compound; case; method; remark; enthalpy at 298 K relative to the separated reactants [kJ/mol]
the reactant complex of the gas-phase protolysis AlH(CH3)2 + (CH3)2NNH2 → AlH(CH3N(CH3)NH)(CH3) + CH4; singlet; PW6B95-D3(BJ)//ωB97X-D3(BJ); not checked against measurements; -115.8
encounter complex of the gas-phase protolysis VOCl₃ + (CH₃)₂NNH₂ → VO(CH₃N(CH₃)NH)Cl₂ + HCl; spin-zero state; r2SCAN-D4//ωB97X-D3(BJ); not checked against measurements; -67.8
exit-channel complex of the protolysis MoH(O)₂Cl(g) + H₂(g) → MoH₂(O)₂(g) + HCl(g); spin-zero state; r2SCAN-D4//ωB97X-D3(BJ); not checked against measurements; 119.9
the reactant complex of the gas-phase protolysis CuI + H2O2 → Cu(OOH) + HI; singlet; PBE0-D3(BJ)//ωB97X-D3(BJ); not checked against measurements; -83.2
the reactant complex of the gas-phase protolysis Nb(CH3)3Cl2 + N2H4 → Nb(NH2NH)(CH3)3Cl + HCl; singlet; r2SCAN-D4//ωB97X-D3(BJ); not checked against measurements; -55.1
the product complex of the gas-phase ligand exchange ReF6 + AlH(CH3)2 → ReHF5 + Al(CH3)2F; doublet; PW6B95-D3(BJ)//ωB97X-D3(BJ); "not checked against measurements; strong spin-orbit coupling is left out"; -231.1
exit-channel complex of the protolysis RhClI₂(g) + HI(g) → RhI₃(g) + HCl(g); spin-zero state; PBE0-D3(BJ)//ωB97X-D3(BJ); "not checked against measurements; a ground state's spin is unsure"; -96.2
pre-reaction complex of the gas-phase protolysis TiCl₄ + CH₃SH → Ti(CH₃S)Cl₃ + HCl; spin-zero state; PBE0-D3(BJ)//ωB97X-D3(BJ); not checked against measurements; -36.1
initial complex of WH₃(O)F with AlH₃ on the gas-phase ligand-exchange pathway to WH₄(O) + AlH₂F; spin-zero state; ωB97M-V//ωB97X-D3(BJ) (ωB97X-V for some structures); not checked against measurements; -132.4
reactant complex of the gas-phase reaction Ru(C2H5)Cp(CO)2 + Si(CH3)(OSiH3)3 → Ru(CH3)Cp(CO)2 + Si(OSiH3)3(CH2CH3); "singlet; second reactant: a molecular model of a methyl; surface modeled: a low-k organosilicate"; ωB97M-V//ωB97X-D3(BJ); not checked against measurements; -24.6
product complex (PC) for the ligand exchange Sn(CH₃)₄(g) + AlCl₃(g) → Sn(CH₃)₃Cl(g) + Al(CH₃)Cl₂(g); spin-zero state; PBE0-D3(BJ)//ωB97X-D3(BJ); not checked against measurements; -71.9
intermediate in the gas-phase ligand-exchange reaction AlF₃ + Ga(CH₃)₃ → Al(CH₃)F₂ + Ga(CH₃)₂F; S = 0, new bonds formed and old bonds not yet broken; r2SCAN-D4//ωB97X-D3(BJ); not checked against measurements; -127.5
product complex (PC) for the ligand exchange Ti(CH₃)₃F(g) + Al(CH₃)₃(g) → Ti(CH₃)₄(g) + Al(CH₃)₂F(g); spin-zero state; ωB97M-V//ωB97X-D3(BJ); not checked against measurements; -59.1
reactant complex (RC) for the insertion reaction SiHCl₃ + GeH₂ → GeH₂ClSiHCl₂ in the gas phase; spin-zero state; ωB97M-V//ωB97X-D3(BJ); not checked against measurements; -27.3
the reactant complex of the gas-phase abstraction Ga(C2H5)3 + Cl → Ga(CH3CH)(C2H5)2 + HCl; doublet; r2SCAN-D4//ωB97X-D3(BJ); not checked against measurements; -233.7
intermediate in the gas-phase ligand-exchange reaction RuOF₄ + Al(CH₃)₂Cl → RuOClF₃ + Al(CH₃)₂F; S = 0, new bonds formed and old bonds not yet broken; ωB97M-V//ωB97X-D3(BJ); not checked against measurements; -118.8
pre-reaction complex of the gas-phase protolysis Ru(NH₂)F₄ + NH₃ → Ru(NH₂)₂F₃ + HF; calculated as a doublet; PBE0-D3(BJ)//ωB97X-D3(BJ); not checked against measurements; -119.6
the product complex of the gas-phase ligand exchange W(CH3)3Br2 + Al(CH3)3 → W(CH3)4Br + Al(CH3)2Br; doublet; PW6B95-D3(BJ)//ωB97X-D3(BJ); "not checked against measurements; strong spin-orbit coupling is left out"; -84.1
the reactant complex of the gas-phase ligand exchange NbH3F2 + BH3 → NbH4F + BH2F; singlet; PBE0-D3(BJ)//ωB97X-D3(BJ); not checked against measurements; -171.7
pre-reactive complex of the abstraction W(CH₃)₆ + O → W(CH₂)(CH₃)₅ + OH in the gas phase; on the triplet surface; ωB97M-V//ωB97X-D3(BJ); not checked against measurements; -4.1
pre-reaction complex of the gas-phase protolysis Al(CH₃O)F₂ + CH₃OH → Al(CH₃O)₂F + HF; spin-zero state; PW6B95-D3(BJ)//ωB97X-D3(BJ); not checked against measurements; -123.9
reactant complex for gas-phase abstraction from NbF₅ by GeH₃ to give NbF₄ and GeH₃F; calculated as a doublet; PBE0-D3(BJ)//ωB97X-D3(BJ); not checked against measurements; -17.9
product complex (PC) for the ligand exchange Si(CH₃)(OCH₃)₃(g) + Al(CH₃)₃(g) → Si(CH₃)₂(OCH₃)₂(g) + Al(CH₃O)(CH₃)₂(g); spin-zero state; PBE0-D3(BJ)//ωB97X-D3(BJ); not checked against measurements; -117.3
the reactant complex of the gas-phase protolysis IrF6 + (CH3)2NNH2 → Ir(CH3N(CH3)NH)F5 + HF; quartet; ωB97M-V//ωB97X-D3(BJ); "not checked against measurements; strong spin-orbit coupling is left out"; -241.6
intermediate in the gas-phase ligand-exchange reaction WOF₄ + Al(CH₃)₂Cl → WOClF₃ + Al(CH₃)₂F; S = 0, new bonds formed and old bonds not yet broken; PW6B95-D3(BJ)//ωB97X-D3(BJ); not checked against measurements; -105.4
reactant complex of the gas-phase abstraction ScCp2Cl + CH3 → ScCp2 + CH3Cl; calculated as a doublet; r2SCAN-D4//ωB97X-D3(BJ); not checked against measurements; -20.0
the reactant complex of the gas-phase protolysis SiCl2(OH)2 + H2O → SiCl(OH)3 + HCl; singlet; PW6B95-D3(BJ)//ωB97X-D3(BJ); not checked against measurements; -27.8
reactant complex of the gas-phase ligand exchange Al(CH3)2Cl + Si(CH3)3(N(CH3)2) → Al(N(CH3)2)(CH3)2 + SiCl(CH3)3; spin-zero state; PW6B95-D3(BJ)//ωB97X-D3(BJ); not checked against measurements; -120.1
reactant complex of the gas-phase protolysis ScCp3 + N2H4 → Sc(NH2NH)Cp2 + CpH; spin-zero state; ωB97M-V//ωB97X-D3(BJ); not checked against measurements; -65.9
reactant complex of the gas-phase ligand exchange Ni(CH2CHCH2)Cp + Al(N(CH3)2)3 → Ni(N(CH3)2)Cp + Al(CH2CHCH2)(N(CH3)2)2; spin-zero state; r2SCAN-D4//ωB97X-D3(BJ); not checked against measurements; -29.4
product complex of the gas-phase silylation MnCp2 + SiH4 → Mn(SiH3)Cp + CpH; sextet; PW6B95-D3(BJ)//ωB97X-D3(BJ); "not checked against measurements; a ground state's spin is unsure"; 75.0
the reactant complex of the gas-phase abstraction InCl3 + GeH3 → InCl2 + GeH3Cl; doublet; r2SCAN-D4//ωB97X-D3(BJ); not checked against measurements; -52.2